Simulation summary

Crystal; Symmetry; Case; Method; Remark; Result
gas-phase oxygen transfer MoCp(CO)(NO) + N2O → MoOCp(CO)(NO) + N2; -; -; transition-state theory with Eckart tunneling on PBE0-D3(BJ)//ωB97X-D3(BJ) (ωB97X-V for some structures); "the same calculation in ωB97M-V missed its lab check on rates; overstated, as the saddle lies below the reactants; a far lower saddle may exist"; "log10 of the high-pressure-limit rate constant (cm³ molecule⁻¹ s⁻¹) at 100 °C -15.1; log10 of the high-pressure-limit rate constant (cm³ molecule⁻¹ s⁻¹) at 200 °C -14.9; log10 of the high-pressure-limit rate constant (cm³ molecule⁻¹ s⁻¹) at 300 °C -14.7; log10 of the high-pressure-limit rate constant (cm³ molecule⁻¹ s⁻¹) at 400 °C -14.6"
(11-20) face of alpha-AlF3; -; reaction Al(NMe2)3* → Al vacancy + Al(NMe2)3(g) at a top Al atom (originally bonded to 5 F), 1.39 nm² cell; HSE06-D3(BJ)//r2SCAN+rVV10; "not checked against measurements; a state may be metastable"; E_des of the etch product 3.17 eV
ordered Hf0.5Zr0.5O2; Pc, #7; N_O–Al_Zr pair, polar orthorhombic phase, Hf and Zr in alternate (001) planes, charge +3, spin 1/2, on the O site with 1 Hf and 2 Zr at a mean 2.11 Å, about C1 symmetry, nucleus: O with 1 Al at 1.90 Å, 1 Zr at 2.16 Å and 2 Hf at 2.22 to 2.27 Å, 2.59 Å from the atom with the most spin; DFT-HSE06; -; "smallest-magnitude principal value of the ¹⁷O hyperfine tensor 1.34 MHz; intermediate-magnitude principal value of the ¹⁷O hyperfine tensor 1.57 MHz; principal component of A(¹⁷O) with the largest absolute value -4.89 MHz; core spin-polarisation contribution to A_iso(¹⁷O) 1.40 MHz"
bilayer In2Te3 in the α-In2Se3 structure with oppositely polarized layers (tetrahedral sides inward, AcBbA BcCaB stacking); -; sites lettered from the bottom, anions in capitals; DFT (LDA); "not checked against measurements; a layer's own planes slip at some shifts, so it may keep its form only by symmetry"; "interlayer distance between facing atomic planes 3.074 Å; electrostatic potential offset between vacuum plateaus (top minus bottom) -51.9 mV; rigid-layer shear mode frequency 12.4 cm^-1; rigid-layer breathing mode frequency 20.0 cm^-1; avg. ESP at upper-layer atoms minus avg. ESP at lower-layer atoms -55.0 mV"
GaSb (F-43m) at 6.25% Be occupancy of the Ga site (1.1×10²¹ Be atoms per cm³); -; periodic array of neutral dopants, at the undoped r2SCAN+rVV10 lattice, no spin-orbit coupling; HSE06 on r2SCAN geometries; not checked against measurements; depth of the Fermi level below the VBM (pristine host, same hole density, compensating jellium) 0.388 eV
zinc and titanium co-doped GaN, hexagonal BN-like polymorph with planarity enforced, 16.7% and 16.7% of cation sites respectively; -; clamped to the wurtzite phase's (0001) plane at +2% biaxial strain, one quasi-random Ga32Zn8Ti8N48 cell; r2SCAN+rVV10; -; "mean net Bader charge of Ga 1.70 e; mean net Bader charge of Zn 1.14 e; mean net Bader charge of Ti 2.05 e; mean net Bader charge of N -1.66 e"
Sb substituting for the Si of a Si dangling bond with three N back-bonds near the interface of Si3N4 on the polar faces of GaN; -; 5.1 Å into the amorphous Si3N4 from interface 2, the N face, (000-1), of GaN against Si3N4; HISS; "one site in one model; a metastable level in HSE06; the carrier is trapped on other atoms nearby; the same calculation in HSE06 missed its lab check"; (+1/0) charge transition level above the VBM of GaN 1.23 eV
alpha-quartz silicon(IV) oxide; -; Hf_Si–F_O pair, in its lowest form at each charge; DFT-r2SCAN; not checked against measurements; "relaxation volume of the defect with charge +1, electron chemical potential at the VBM 9.1 Å3; relaxation volume of the defect with charge +1, electron chemical potential at the CBM 24.0 Å3; biaxial strain coefficient of the formation energy ((001) plane, tensile strain positive) in charge state +1, Fermi energy at the valence-band maximum -40 meV/%; minimum ∂E_form/∂ε over orientations, uniaxial tension along [100] with lateral relaxation, charge state +1, Fermi level at Ev -57 meV/%; upper limit over orientations of the formation energy vs. tensile strain slope, uniaxial stress along [100], charge +1, Fermi energy at the valence band edge 26 meV/%"
decomposition of surface-bound MoO2Cl2 to surface-bound MoOCl2 and O on Mo(321) with 7.2 coadsorbed CH3 per nm²; -; 1.11 nm² cell; harmonic transition-state theory on optB88-vdW//rev-vdW-DF2; "the same calculation in rev-vdW-DF2 missed its lab check on clean surfaces' barriers; the saddle has no imaginary mode on a rigid slab; the layer rearranges into a higher form than its reference, and a lower one may exist; the search may have missed a lower arrangement of the layer; may be too fast, as any rise to the separated fragments isn't counted"; log10 of the reactive uptake coefficient at 300 °C, excluding site blocking by the layer 0.0
CoSi2; Fm-3m; fluorite-type structure, in shear on (111) along [1-10], other stresses relaxed; RPBE; "the same calculation in r2SCAN missed its lab check; in r2SCAN an instability sets in before the peak"; ideal shear strength (first maximum of the true stress) 16.7 GPa
Si-site vacancy close to the interface of a HfO2/SiO2 bilayer on Si(110); -; 0.8 Å into the Si from interface 1, the upper (110) face of Si against SiO2, at a site bonded to 1 O + 3 Si; DFT-r2SCAN; "one site in one model; one charge is only metastable; includes a wider rearrangement of the stack; the same calculation in HSE06 missed its lab check"; "(+2/+1) charge transition level above the Si VBM -0.28 eV; (+2/0) charge transition level above the Si VBM -0.44 eV; (+1/0) charge transition level above the Si VBM -0.59 eV"
gas-phase dissociative electron attachment e⁻ + Ru(vtms)(CO)4 → Ru(vtms)(CO)3⁻ (rearranged) + CO; -; vtms: vinyltrimethylsilane; ωB97M-V//ωB97X-D3(BJ); not checked against measurements; thermodynamic threshold energy at 0 K -0.39 eV
diffusion of the pair of substitutional S and a vacancy on Al sites along the Σ5 (310)[001] symmetric tilt grain boundary in CsCl-type IrAl; -; -; DFT-PBEsol; "not checked against measurements; a path might leave an antisite behind"; "diffusion barrier along [1-30] 4.69 eV; migration barrier along the easiest direction, referenced to bulk -0.28 eV; migration barrier in the easiest direction minus the bulk's, plus the segregation energy -2.30 eV"
aqueous conversion of [WO2(H3SiO4)2(OH)]⁻ (distorted trigonal bipyramidal, singlet, ligand bound by 2 O, protonated at O ×6) to [WO2(H3SiO4)2(OH)(H2O)]⁻ (octahedral, singlet, ligand bound by 2 O, protonated at O ×6); -; "balanced by liquid water; ligand, in any protonation state: silicate"; LC-ωPBE-D3(BJ)/SMD//B3LYP-D4 with no outer waters; not checked against measurements; standard Gibbs free energy change at 25 °C 15.2 kJ/mol
reaction Sc(Me-amd)Cp2* → Sc(Me-amd)(Cp)* + (Cp)* on Al/Sc-terminated Al3Sc(111) precovered with 2.5 CH3CH(CH2)CH3 per nm²; -; 2.03 nm² cell, Me-amd: N,N'-dimethylacetamidinate; rev-vdW-DF2; "this method missed its lab check on clean surfaces' barriers; the barrier may be far too high, as the path may not begin at the reactant's lowest pose; the barrier may be far too high, as the top wasn't joined to the reactant; any barrier to entering the layer is left out; no saddle, as the path falls straight to the products"; Ea,app along the proposed path (gas-phase reactant as reference) 0.02 eV
metathesis reaction VOCl3 + SiH2I2 → VOCl2I + SiH2ClI in the gas phase; -; -; r2SCAN-D4//ωB97X-D3(BJ); not checked against measurements; enthalpy of reaction at 298 K -12.3 kJ/mol